Calculated properties

YSc4 (I4/m), (110) surface, 5.2 Å film by DFT-LDA (remark: doubtful: it includes the strain energy of another functional's geometry) => surface energy 1.40 J/m²